Calculated properties

| Compound | Case | Functional | Remark | Infrared intensity (per cell, field normal to the surface) [km/mol] |
|---|---|---|---|---|
| hydrogen-terminated silicon (100)-(2×1) with one hydrogen atom at each end of every dimer | band of the rock of CH3 bonded to C (mixed with the N-C stretch of CH3 bonded to N; the lower in wavenumber of 2 such; one mode per cell) at the reacting site after the step Si-H* + Hf(NEtMe)4 → Si-NEtMe* + HfH(NEtMe)3, 1.2 nm² per periodic cell | r2SCAN+rVV10 | not checked against measurements; this method's intensities are noisy on Si and Ge, and weak ones by twofold or more; the product may have lower forms | 26 |
| (101) surface of α-cristobalite SiO2 with 4.9 Q³ silanols/nm² | band of the Si-O stretch of OH bonded to Si (mixed with the bend of OH bonded to Si; motion of the slab's own bonds; 4 modes per cell) at the reacting site before the step O-H* + RuCp2 → O-Ru(C5H5)* + CpH, 1.6 nm² per periodic cell | DFT-PBEsol | not checked against measurements | 300 |